Within r2SCAN meta-GGA, tetragonal AgBi4F13 [I-4] is found to have an elastic constant (C11) of 84.1 GPa, an elastic constant (C12) of 33.6 GPa, an elastic constant (C13) of 35.2 GPa, an elastic constant (C33) of 99.5 GPa, an elastic constant (C44) of 25.4 GPa and an elastic constant (C66) of 34.1 GPa. monoclinic UO2(H2AsO4)2·H2O [C2/c] was studied in r²SCAN+rVV10, where its elastic constant (C11) equals 76.5 GPa, its elastic constant (C12) equals 13.2 GPa, its elastic constant (C13) equals 35.6 GPa, its elastic constant (C22) equals 62.8 GPa, its elastic constant (C23) equals 18.7 GPa and its elastic constant (C33) equals 53.1 GPa. Within r2SCAN meta-GGA, Ba2Ir2Sn2N [C2/m] is found to have an elastic constant (C46) of 4.4 GPa. Within r²SCAN+rVV10, monoclinic C8H10O5 [P21] is found to have an elastic constant (C44) of 8.8 GPa, an elastic constant (C55) of 9.5 GPa, an elastic constant (C66) of 6.7 GPa, an elastic constant (C15) of -3.4 GPa, an elastic constant (C25) of -0.2 GPa and an elastic constant (C35) of 1.2 GPa. hexagonal YPd3Al2 [P63/mmc] was studied in r2SCAN meta-GGA, where its elastic constant (C11) equals 219 GPa, its elastic constant (C12) equals 102 GPa, its elastic constant (C13) equals 85.2 GPa, its elastic constant (C33) equals 168 GPa and its elastic constant (C44) equals 57.6 GPa. hexagonal Ca2AgAl3 [P63/mmc] was studied in r2SCAN meta-GGA, where its elastic constant (C11) equals 127 GPa, its elastic constant (C12) equals 35.7 GPa, its elastic constant (C13) equals 26.3 GPa, its elastic constant (C33) equals 137 GPa and its elastic constant (C44) equals 46.5 GPa. cubic Nb15Ru [Pm-3m] was studied in r2SCAN meta-GGA, where its elastic constant (C11) equals 274 GPa, its elastic constant (C12) equals 138 GPa and its elastic constant (C44) equals 20.4 GPa. Within r²SCAN+rVV10, orthorhombic WO2F2 [Pmc21] (remark: elastically unstable) is found to have an elastic constant (C44) of 31.6 GPa, an elastic constant (C55) of -1.2 GPa and an elastic constant (C66) of -1.2 GPa. α-Zr(HPO4)2·H2O was studied in r²SCAN+rVV10, where its elastic constant (C44) equals 27.3 GPa, its elastic constant (C55) equals 26.3 GPa, its elastic constant (C66) equals 41.4 GPa, its elastic constant (C15) equals -11.1 GPa, its elastic constant (C25) equals 7.4 GPa and its elastic constant (C35) equals -3.1 GPa. Y4SnTeSe2 [P2/m] was studied in r²SCAN+rVV10, where its elastic constant (C44) equals 60.0 GPa, its elastic constant (C55) equals 60.3 GPa, its elastic constant (C66) equals 45.3 GPa, its elastic constant (C15) equals -23.3 GPa, its elastic constant (C25) equals 23.5 GPa and its elastic constant (C35) equals 2.6 GPa. Within r2SCAN meta-GGA, tetragonal NbRhPd2 [P4/mmm] is found to have an elastic constant (C11) of 345 GPa, an elastic constant (C12) of 201 GPa, an elastic constant (C13) of 169 GPa, an elastic constant (C33) of 344 GPa, an elastic constant (C44) of 130 GPa and an elastic constant (C66) of 149 GPa. orthorhombic Sc2Mg3Hf2 [Cmmm] was studied in r2SCAN meta-GGA (remark: elastically unstable), where its elastic constant (C44) equals -12.7 GPa, its elastic constant (C55) equals 28.3 GPa and its elastic constant (C66) equals 39.8 GPa. hexagonal Ca2MgRh3 [P63/mmc] was studied in r2SCAN meta-GGA, where its elastic constant (C11) equals 165 GPa, its elastic constant (C12) equals 86.6 GPa, its elastic constant (C13) equals 57.0 GPa, its elastic constant (C33) equals 156 GPa and its elastic constant (C44) equals 16.8 GPa. rhombohedral BaMg12Au6 [R-3m] was studied in r2SCAN meta-GGA, where its elastic constant (C11) equals 77.7 GPa, its elastic constant (C12) equals 38.4 GPa, its elastic constant (C13) equals 31.4 GPa, its elastic constant (C33) equals 59.3 GPa, its elastic constant (C44) equals 22.4 GPa and its elastic constant (C14) equals -9.4 GPa. Within r²SCAN+rVV10, C12H14N2O3S [P-1] is found to have an elastic constant (C45) of -1.1 GPa, an elastic constant (C46) of -1.4 GPa and an elastic constant (C56) of 2.4 GPa. monoclinic In2ZrS3 [P21/m] was studied in r²SCAN+rVV10, where its elastic constant (C11) equals 37.3 GPa, its elastic constant (C12) equals 8.0 GPa, its elastic constant (C13) equals 21.2 GPa, its elastic constant (C22) equals 84.8 GPa, its elastic constant (C23) equals 13.3 GPa and its elastic constant (C33) equals 39.2 GPa. Within r2SCAN meta-GGA, monoclinic K2Al2O3F2 [C2/m] is found to have an elastic constant (C46) of 0.3 GPa. orthorhombic ordered PdSn0.5Ge0.5 [Pmn21] was studied in r2SCAN meta-GGA, where its elastic constant (C11) equals 134 GPa, its elastic constant (C12) equals 120 GPa, its elastic constant (C13) equals 107 GPa, its elastic constant (C22) equals 168 GPa, its elastic constant (C23) equals 96.7 GPa and its elastic constant (C33) equals 161 GPa. Within r2SCAN meta-GGA, tetragonal Pt4AgZn5 [P4/mmm] is found to have an elastic constant (C11) of 282 GPa, an elastic constant (C12) of 91.6 GPa, an elastic constant (C13) of 139 GPa, an elastic constant (C33) of 190 GPa, an elastic constant (C44) of 70.7 GPa and an elastic constant (C66) of 54.4 GPa. monoclinic KCr5Te8 [C2/m] was studied in r²SCAN+rVV10, where its elastic constant (C46) equals 5.5 GPa. Within r2SCAN meta-GGA, monoclinic Y2Mg3Cu4 [C2/m] is found to have an elastic constant (C46) of 0.3 GPa. trigonal ZnC [P-3m1] was studied in r²SCAN+rVV10, where its elastic constant (C11) equals 527 GPa, its elastic constant (C12) equals 105 GPa, its elastic constant (C13) equals 7.5 GPa, its elastic constant (C33) equals 34.0 GPa, its elastic constant (C44) equals 3.3 GPa and its elastic constant (C14) equals 1.7 GPa. Within r2SCAN meta-GGA, tetragonal CaCo2As2 [I4/mmm] is found to have an elastic constant (C11) of 206 GPa, an elastic constant (C12) of 36.6 GPa, an elastic constant (C13) of 59.8 GPa, an elastic constant (C33) of 119 GPa, an elastic constant (C44) of 59.1 GPa and an elastic constant (C66) of 54.8 GPa. Cs4PbO3 [P21] was studied in r²SCAN+rVV10, where its elastic constant (C46) equals 0.0 GPa.